Simulation summary

At the rev-vdW-DF2 level, TiBr4 adsorbed on the Si-terminated TiSi(210) surface (b < c < a) shows a shortest interfacial Ti–Si bond, adsorbate Ti to surface Si of 2.47 angstrom, a shortest adsorbate-surface Ti-Ti bond length of 3.09 angstrom, a shortest interfacial Br–Ti bond, adsorbate Br to surface Ti of 2.57 angstrom and a r_max(Ti–Br), adsorbate-internal bonds of 2.61 angstrom. At the rev-vdW-DF2 level, Ti(CH3)* on Si-terminated C54-TiSi2(111) shows a shortest interfacial Ti–Si bond, adsorbate Ti to surface Si of 2.59 angstrom, a shortest adsorbate-surface Ti-Ti bond length of 2.67 angstrom, a d_Ti–C of the adsorbed species of 2.08 angstrom and a d_C–H of the adsorbed species of 1.10 angstrom. At the rev-vdW-DF2 level, Ti(N(CH3)2)2 adsorbed on Si/Ti-terminated Ti5Si3(0001) (remark: the program warned about an electronic state) shows a shortest interfacial Ti–Si bond, adsorbate Ti to surface Si of 2.54 angstrom, a shortest adsorbate-surface Ti-Ti bond length of 2.62 angstrom, a shortest interfacial C–Ti bond, adsorbate C to surface Ti of 2.49 angstrom, a shortest interfacial H–Ti bond, adsorbate H to surface Ti of 2.01 angstrom, a shortest interfacial N–Ti bond, adsorbate N to surface Ti of 2.16 angstrom and a d_C–H of the adsorbed species of 1.23 angstrom.